First-principles data

Within HSE06, indium ad-atom on a free-standing GaS sheet one layer thick (remark: such sites, shapes and spins missed their lab check) is found to have a z(In) − z(outer atomic plane), charge state q = 0 of 2.29 Å, a Bader net charge on indium in charge state 0 of 0.65 e, a M_tot (spin only, q = -1) of 0.0 Bohr magnetons, a nearest-neighbor In–S distance in charge state -1 of 2.75 Å, a z(In) − z(outer atomic plane), charge state q = -1 of 2.22 Å and a Bader net charge on indium in charge state -1 of 0.63 e.